First-principles data

When CoInY₂ [P4/mmm] is calculated with r2SCAN (remark: the magnetic order is undecided), the net spin moment is 0.21 μB/atom. When AlCaRh(101) [Pnma] is calculated with RPBE, the RPBE molecular adsorption energy of N₂ is -0.30 eV.